DFT results

According to HSE06 on r2SCAN geometries, an In atom (bonded to 5 O; to 6 O without the defect; 2.97 Å from the defect) at interstitial H (charge +1; as a hydroxyl; nearest metals In at 2.8 Å, Zn at 2.9 Å, In at 3.0 Å, Zn at 3.0 Å and In at 3.1 Å) in low-density amorphous structure of InGaZnO4 at 5.24 grams per cubic centimetre (remark: such values missed their lab check, which had only other elements; a learned potential made the glass; includes a lasting rearrangement of the glass) has a ¹¹⁵In quadrupole coupling C_Q (eQV_zz/h) of 288 MHz.